{"compound": "aluminum arsenide (AlAs)", "space_group": "F-43m", "system": "aluminum recoil atom, single 22.6 eV recoil along [-1 -0.72 0.65] in a 144-atom cell at 0 K, 4-fold As coordination, launched 11° from the vector to a bonded neighbour, initial line of flight passing 0.5 Å from the As atom 2.4 Å ahead", "method": "r2SCAN molecular dynamics", "E_kin of the PKA at 405.6 fs [eV]": 1.22, "E_kin of the PKA at 611.2 fs [eV]": 0.41, "E_kin of the PKA at 913.08 fs [eV]": 0.18}